Task: estimate the r²SCAN+rVV10 result for atomic N adsorbed on bare zinc-blende ZnS(110) (coverage 0.82 per nm²) (remark: a bond of the surface opens).
Answer: shortest bond length between an N atom of the adsorbate and an Zn atom of the surface 1.93 angstrom and shortest bond length between an N atom of the adsorbate and an S atom of the surface 1.65 angstrom

Task: estimate the r²SCAN+rVV10 result for N2H4 adsorbed on hydroxylated wurtzite ZnO(0001), with 5.6 bridging OH per nm² (coverage 0.92 per nm², intact) (remark: the slab has an unscreened polarization field; a bond of the surface opens).
Answer: shortest bond length between an N atom of the adsorbate and an Zn atom of the surface 2.13 angstrom, d_min(H···O) for N-H···O hydrogen bonds donated by the adsorbate 1.67 angstrom, largest-magnitude change in N-H bond length on adsorption (signed) 0.048 angstrom and largest change in d(N–N) from the free to the adsorbed molecule 0.024 angstrom